WZn₂CaO₆ (space group No. 146) / GAM / hole eff. mass (directional harmonic avg.) 1.998 m_0
In₃BP₄ (space group No. 25) / PBEsol / hole eff. mass (directional harmonic avg.) 0.141 m_0 / GH 39.29 GPa / Hill-averaged Young's modulus 100.8 GPa / Hill-averaged Poisson ratio 0.283 / longitudinal sound speed in the polycrystalline material 5.265 km s⁻¹
Ti₄CdZnO₁₀ (space group No. 38) / SG4 / hole eff. mass (directional harmonic avg.) 1.931 m_0
Sc2In2AlN5 (space group R3m) / PBEsol / hole eff. mass (directional harmonic avg.) 0.553 m_0 / GH 117.3 GPa / Hill-averaged Young's modulus 295.7 GPa / c11 389.9 GPa / c12 130.3 GPa
MgGa2O3Se (space group P1) / LDA (remark: doubtful) / hole eff. mass (directional harmonic avg.) 1.847 m_0
CsRbMg2Cl6 (space group Fm-3m) / PBEsol (remark: doubtful) / hole eff. mass (directional harmonic avg.) 1.240 m_0
Hg₃MgSe₂Te₂ (space group No. 35) / r2SCAN (remark: doubtful: the gap is so narrow that the bands may be inverted) / hole eff. mass (directional harmonic avg.) 0.108 m_0
In₂K₃I₅ (space group No. 12) / PBEsol / hole eff. mass (directional harmonic avg.) 0.974 m_0 / GH 6.14 GPa / Hill-averaged Young's modulus 16.12 GPa / Hill-averaged Poisson ratio 0.314 / longitudinal sound speed in the polycrystalline material 2.407 km s⁻¹
Bi₄Se₄IBr₂Cl (space group No. 8) / LDA / hole eff. mass (directional harmonic avg.) 3.277 m_0 / GH 11.67 GPa / Hill-averaged Young's modulus 29.94 GPa / largest normal-mode wavenumber at the simulation cell's Brillouin-zone center 184.5 1/cm / Hill-averaged Poisson ratio 0.282
MgCd2Zn2Se5 (space group I-4m2) / PBEsol / hole eff. mass (directional harmonic avg.) 0.251 m_0 / GH 19.11 GPa / Hill-averaged Young's modulus 51.43 GPa / c11 86.74 GPa / c12 30.82 GPa
Ba2AgO2F (space group R-3m) / TASK (remark: doubtful) / hole eff. mass (directional harmonic avg.) 4.119 m_0
ZnHgMgS₃ (space group No. 44) / mTASK / hole eff. mass (directional harmonic avg.) 0.605 m_0
HgAl2Te4 (space group I-4) / GLLB-SC / hole eff. mass (directional harmonic avg.) 0.287 m_0
In₄ZnCdO₈ (space group No. 160) / LDA (remark: doubtful) / hole eff. mass (directional harmonic avg.) 1.406 m_0
ZrPbAg₂S₂Se₂ (space group No. 5) / MGGAC / hole eff. mass (directional harmonic avg.) 0.369 m_0
B₅N₂P₂As (space group No. 119) / r2SCAN / hole eff. mass (directional harmonic avg.) 0.279 m_0
RbCdYF6 (space group P312) / r2SCAN+D3(BJ)-ATM (remark: doubtful) / hole eff. mass (directional harmonic avg.) 8.474 m_0
MgCaTe₂ (space group No. 166) / LDA / hole eff. mass (directional harmonic avg.) 0.313 m_0 / GH 28.52 GPa / Hill-averaged Young's modulus 71.63 GPa / c11 84.57 GPa / c12 28.86 GPa
Hf₂ZrSSe₅ (space group No. 156) / rVV10 / hole eff. mass (directional harmonic avg.) 0.264 m_0 / GH 23.33 GPa / Hill-averaged Young's modulus 57.68 GPa / c11 114.5 GPa / c12 24.46 GPa
IrNaTl₂F₆ (space group No. 225) / PBEsol (remark: doubtful) / hole eff. mass (directional harmonic avg.) 6.334 m_0
Ga₄InP₅ (space group No. 160) / PBEsol / hole eff. mass (directional harmonic avg.) 0.250 m_0 / GH 46.92 GPa / Hill-averaged Young's modulus 117.7 GPa / c11 148.9 GPa / c12 47.46 GPa
SrCa3TeS3 (space group Amm2) / r2SCAN+D3(BJ)-ATM / hole eff. mass (directional harmonic avg.) 0.462 m_0 / largest normal-mode wavenumber at the simulation cell's Brillouin-zone center 267.6 1/cm / alloy formation enthalpy from the Cmmm parent compounds SrCa₃S₄ and SrCa₃Te₄ 65.66 meV/atom
TiHfN₂S (space group No. 107) / r2SCAN / hole eff. mass (directional harmonic avg.) 0.589 m_0
Al₃YSi₂O₁₀ (space group No. 34) / PBEsol (remark: doubtful) / hole eff. mass (directional harmonic avg.) 2.731 m_0
PtSnO₄ (space group No. 43) / MVS / hole eff. mass (directional harmonic avg.) 2.285 m_0
AgYSr₂Se₄ (space group No. 10) / TASK / hole eff. mass (directional harmonic avg.) 0.599 m_0
TiK₂Cs₂Te₄ (space group No. 21) / HSE06 (remark: doubtful) / hole eff. mass (directional harmonic avg.) 1.956 m_0
AlInB₂N₄ (space group No. 25) / PBEsol+D3 / hole eff. mass (directional harmonic avg.) 1.068 m_0
Al₂CN₂O₂ (space group No. 194) / PBEsol / hole eff. mass (directional harmonic avg.) 1.385 m_0
Ga₂MgSe₂Te₂ (space group No. 5) / vdW-DF-cx / hole eff. mass (directional harmonic avg.) 0.312 m_0
ZnMg₂PbSeTe₃ (space group No. 38) / r2SCAN / hole eff. mass (directional harmonic avg.) 0.390 m_0
In₄Rb₂IClBr₄ (space group No. 65) / HSE06 / hole eff. mass (directional harmonic avg.) 0.533 m_0 / largest normal-mode wavenumber at the simulation cell's Brillouin-zone center 124.3 1/cm